UB2C (space group Pmma), (001) surface, 12.2 Å film by DFT (PBEsol) → near-Fermi-level density of states (DOS, window half-width ≈ 0.2 eV) 1.190 states/eV per atom
Sr2HFCl2 (space group P-4m2), Br substituting for Cl, 1 in 16 by PBE0 → theoretical maximum bandgap in the neighbourhood of the Fermi energy 6.353 eV, theoretical occupied-unoccupied gap 6.353 eV
wurtzite-derived zinc silicon nitride, $\mathrm{Bi_{Zn}}$, 1 in every 8 substituted by r2SCAN meta-GGA → total magnetic moment per cell 1 μ_B, largest local spin magnetic moment μ$_{spin}$ 0.168 μ_B
MgZnGa$_{4}$O$_{8}$ (space group R3m), $\mathrm{Ge_{Ga}}$ (4-fold site), 1 in every 16 substituted by r2SCAN+D3(BJ)-ATM → theoretical maximum bandgap in the neighbourhood of the Fermi energy 2.377 eV, theoretical occupied-unoccupied gap 0.000 eV; vs experiment: undoped Zn0.5Mg0.5Ga2O4 (alloy, spinel, Fd-3m): optical gap 4.75 eV (single crystal, 298 K, direct, from α² extrapolation, optical absorption)
Mo$_{3}$As (space group Pm$\bar{3}$n) by RPA@r2SCAN → ΔE$_{f}$ -0.05 eV per atom
Sc3Pd2Zn3 (space group P-62m), (10-10) surface, 6.0 Å film by HSE06 hybrid DFT → theoretical energy gap 0.00 eV
Ba3ScBi2O9 (space group P-3m1) by HSE06 hybrid DFT → near-Fermi-level density of states (DOS, window half-width ≈ 0.4 eV) 0.083 states/eV per atom
Zr2Ni7 (space group C2/m), (001) surface, 11.9 Å film by HSE06 hybrid DFT → vacuum work function 4.72 eV
Bi$_{2}$S$_{3}$O$_{12}$ (space group C2/c) by HSE06 hybrid DFT → theoretical maximum bandgap in the neighbourhood of the Fermi energy 6.022 eV, theoretical occupied-unoccupied gap 6.022 eV
NaH$_{3}$N$_{2}$C$_{2}$O$_{3}$ (space group P2$_{1}$/m), $\mathrm{P_{O}}$ (site 1 of 3), 1 in every 12 substituted by TASK → total magnetic moment per cell 1.002 μ_B, largest local spin magnetic moment μ$_{spin}$ 0.454 μ_B
Sr$_{2}$FeNiO$_{6}$ (space group Fm$\bar{3}$m), $\mathrm{V_{Ni}}^{0}$, 40-atom supercell by DFT (PBEsol) (remark: doubtful) → spin polarization ratio near the Fermi energy -18.23 %
La2Rh4GaSn3 (space group C222), Pb substituting for Sn (4-fold site), 1 in 9 by BEEF-vdW → near-Fermi-level density of states (DOS, window half-width ≈ 0.4 eV) 0.729 states/eV per atom